| compound | system | theory | remark | binding energy per atom against isolated adatoms (positive if bound) [eV] |
|---|---|---|---|---|
| Ir_3 on Si(111):CH₃, one CH₃ per outermost Si atom | most favorable adsorption geometry found, cluster unreacted with the surface | r²SCAN+rVV10 | this method missed its lab check; may include a change of the surface itself; an atom lies within the surface; includes the cost of raising sunken adatoms to the surface; rests on an intact structure that is metastable against reacting with the surface | -2.48 |